Calculated properties

monoclinic HfPd2Au6 in C2/m, (0 0 1) face, 12.3 Å film
functional: TM
vacuum work function: 4.79 eV

orthorhombic Ti2C in Pnma, (1 0 0) face, 19.8 Å film
functional: PBEsol
vacuum work function: 2.78 eV